Calculated properties

* Mo (110), bare, reaction Si(nPr)Cl3 → SiC3H7* + Cl* + Cl* + Cl* (in which further bonds part too; Si(nPr)Cl3 = trichloro(propyl)silane), 1.12 nm² cell, gas at 10 Pa: transition-state theory on optB88-vdW//r2SCAN+rVV10 (remark: r2SCAN+rVV10 missed its lab check on sticking probabilities; an upper limit; no saddle was found) log10 of the reaction probability per collision (250 °C) 0.0
* bare W(110), reaction MoOCl4 → MoOCl3* + Cl* at a full inhibitor layer of bis(dimethylamino)dimethylsilane (bound by SiMe2(NMe2)2 → SiC4H12N* + C2H6N*; 1.3 per nm²), less one molecule per cell,, 1.48 nm² cell, gas at 10 Pa: transition-state theory on r2SCAN+rVV10 (remark: not checked against measurements; an upper limit; with estimated vibrations) log10 of the reaction probability per collision (400 °C) 0.0
* amorphous Al2O3 with 7.2 OH per nm², reaction O-H* + AlMe2(OiPr) → O-AlMe2* + iPrOH (AlMe2(OiPr) = isopropoxodimethylaluminium), 1.11 nm² cell, gas at 10 Pa: transition-state theory on ωB97M-V//r2SCAN+rVV10 (remark: r2SCAN+rVV10 missed its lab check on sticking probabilities; an unconfirmed saddle; one patch of a glass that a learned potential made; the slab has a lower form; with estimated vibrations) log10 of the reaction probability per collision (250 °C) 0.0
* amorphous SiO2 with 4.1 OH/nm², reaction [C4H10O3P]* + Ru(PhEt)(Et-chd) → [C4H10O3P]Ru(PhEt)* + Et-chd (Ru(PhEt)(Et-chd) = (1-ethyl-1,4-cyclohexadiene)(ethylbenzene)ruthenium) at a full inhibitor layer of butylphosphonic acid (bound by BuPO3H2 + OH* → PC4H10O3* + H2O; 3.4 per nm²), 1.45 nm² cell, gas at 10 Pa: transition-state theory on r2SCAN+rVV10 (remark: not checked against measurements; no saddle was found; one patch of a glass that a learned potential made; the products lie above the transition state; the slab has a lower form; with estimated vibrations) log10 of the reaction probability per collision (250 °C) -27.6